Computed values

Q: What does LDA give for the (11-20) trigonal IrPd11Au4Sn10Sb6 surface (P-3m1)?
A: The E_surf is 1.10 J/m2.

Task: estimate the HSE06 result for orthorhombic K2GdBr5 (Pnma).
Answer: calculated Eg^dir 5.14 eV

Q: What does r²SCAN give for K2Al2Sb2O9 (P-3c1)?
A: The heat of formation is -2.10 eV atom⁻¹.

Q: What does r²SCAN give for orthorhombic Y2PaRu (Pnma)?
A: The mass density is 7.78 g/cm^3, the decomposition energy (negative if stable) is 26 meV/atom, the crystal binding energy relative to isolated atoms is 5.55 eV atom⁻¹ and the N(EF) is 1.03 per eV per atom.